When the (001) surface of Sr2Cu(BO3)2 (space group P21/c) (ending in half a plane of Cu over O, from the bulk band edges) is calculated with r2SCAN, the electron affinity is 3.5 eV.
When Bi$_{2}$S$_{3}$ (0001) (space group R$\bar{3}$m, No. 166) (outermost layer S, subsurface Bi, from the bulk band edges) is calculated with r2SCAN+rVV10, the electron affinity is 5.3 eV.